Calculated properties

crystal, space group, system, theory, ΔH_f [eV atom⁻¹]
CeCoSb2, P4/nmm, -, SevenNet-0 (machine-learned potential), -0.7
RhTeBr, C2/m, "isolated sheet, 1 layer", r2SCAN+D3(BJ)-ATM, -0.6